## WHfO<sub>5</sub> (Pmc2<sub>1</sub>, No. 26)
r²SCAN results
remark: doubtful
lattice constant b: 10.51 Å

## (010) MnP-type PtSi surface, thickness t = 7.3 Å
GGA-PBE results
surface energy: 1.41 J/m2

## 2H-WSe<sub>2</sub>, Cl<sub>Se</sub>, 1 out of 16
GGA-PBE results
remark: doubtful: the cell may not be fully relaxed
net spin moment of the cell: 0.005 μB
largest spin moment on one atom: 0.001 μB

## HgSbS<sub>3</sub> (P-1, No. 2), nanosheet, layer count 1
HSE06@PBE results
ionization energy: 6.85 eV